Calculated properties

Q: What does HSE06-D3(BJ)//r2SCAN+rVV10 give for the reaction O-Zr(C5H5)(NMe2)2* + H2O → O-Zr(C5H5)(NMe2)(OH)* + HNMe2 (co-reactant's ligand exchange; following O-H* + ZrCp(NMe2)3 → O-Zr(C5H5)(NMe2)2* + HNMe2; the grafted Zr is bonded to two O and one OH of the surface) on monoclinic ZrO$_2$(001) hydroxylated to 7.5 bridging OH/nm² (lateral cell size 1.07 nm²)?
A: The lowest unoccupied level of the slab (after the step, with any gaseous product gone, relative to vacuum) is -2.39 eV.

Q: What does HSE06-D3(BJ)//r2SCAN+rVV10 give for the etch step (*Ge)3GeH + NF2(g) → (*Ge)3Ge• + NHF2(g) (NF2• taking H) on H-terminated Ge(111) (one H per surface Ge atom) (1.25 nm² slab model) (remark: its k-points omit Γ, so the gap may be too wide)?
A: The lowest unoccupied level of the slab (after the step, with any gaseous product gone, relative to vacuum) is -3.98 eV.

Q: What does HSE06-D3(BJ)//r2SCAN+rVV10 give for the reaction N-H* + Ti(OEt)4 → N-Ti(OEt)3* + EtOH (first ligand exchange) on β-Si3N4(0001) with 6.0 NH2 and 6.0 NH per nm² (1.50 nm² cell)?
A: The lowest unoccupied level of the slab (after the step, with any gaseous product gone, relative to vacuum) is -0.85 eV.

Task: estimate the r2SCAN+rVV10 result for the reaction Ga(CH3)2* + H* → GaCH3* + CH4(g) (elimination from an adsorbed fragment; the group's CH3 leaves with the other site's H) at the two atoms of one dimer (Ge-Ga(CH3)2 and Ge-H) on 2×1-reconstructed Si(001) with all other surface sites terminated by H (lateral cell size 2.36 nm²) (remark: its k-points omit Γ, so the gap may be too wide).
Answer: lowest unoccupied level of the slab (after the step, with any gaseous product gone, relative to vacuum) -3.21 eV

Q: What does r2SCAN+rVV10 give for the etch step (*Si)2(*SiH)Si• + CH2F2(g) → (*Si)2(*SiH)SiF + CH2F(g) (the dangling bond taking F from CH2F2) on Si(100)(2×1) with two H atoms per dimer (one on each Si) (1.18 nm² slab model) (remark: its k-points omit Γ, so the gap may be too wide)?
A: The lowest unoccupied level of the slab (after the step, with any gaseous product gone, relative to vacuum) is -3.79 eV.

Q: What does HSE06-D3(BJ)//r2SCAN+rVV10 give for the reaction O-H* + Ti(OMe)4 → O-Ti(OMe)3* + MeOH (first ligand exchange) on hydroxylated α-Al$_2$O$_3$(0001), with 15.3 bridging OH per nm² (lateral cell size 1.37 nm²)?
A: The lowest unoccupied level of the slab (after the step, with any gaseous product gone, relative to vacuum) is -1.16 eV.

Q: What does HSE06-D3(BJ)//r2SCAN+rVV10 give for the reaction O-H* + SiH3(NsBu2) → O-SiH2(NsBu2)* + H2 (first ligand exchange; NsBu2 = di-sec-butylamido) on (101) face of α-cristobalite (SiO$_2$) bearing 4.9 single silanols (≡Si–OH) per square nanometre (lateral cell size 1.63 nm²)?
A: The lowest unoccupied level of the slab (after the step, with any gaseous product gone, relative to vacuum) is -0.91 eV.

Q: What does r2SCAN+rVV10 give for the reaction Si2H6(g) + H* → SiH3* + SiH4(g) (exchange with a surface group; the molecule's Si atom bonds to the surface group's H atom, and the rest of the molecule stays on the surface) at a surface P atom on H-covered GaP(001)-2×2 (one H on each dimer, 1.18 nm² cell) (remark: its k-points omit Γ, so the gap may be too wide)?
A: The lowest unoccupied level of the slab (after the step, with any gaseous product gone, relative to vacuum) is -3.03 eV.

Task: estimate the r2SCAN+rVV10 result for the reaction CH3(g) + H* → CH4(g) (abstraction by a radical) at a surface N atom on AlN(000$\bar{1}$) covered with H (H on three of every four top atoms, 1.00 nm² cell) (remark: its k-points omit Γ, so the gap may be too wide).
Answer: lowest unoccupied level of the slab (after the step, with any gaseous product gone, relative to vacuum) -3.88 eV